{"compound": "Ti2Rh6B", "space_group": "Fm-3m", "method": "r²SCAN", "bare Drude plasma energy [eV]": 4.60, "lowest bulk plasmon energy [eV]": 10.27, "solar absorptance of an opaque sample [%]": 39, "VLT (10 nm film) [%]": 8, "mean imaginary part of the interband dielectric function from 800 to 2500 nm": 31}
{"compound": "KPbAsCl6", "space_group": "P312", "method": "r2SCAN+rVV10", "mh* (ab plane) [m0]": 3.8, "mh* along c [m0]": 2.3}
{"compound": "In2AlF6", "space_group": "C2/m", "method": "r²SCAN", "volume [Å³ per atom]": 13.8}
{"compound": "Zr2PdAu", "space_group": "Pmc2_1", "method": "r²SCAN", "enthalpy of formation [eV per atom]": -0.62}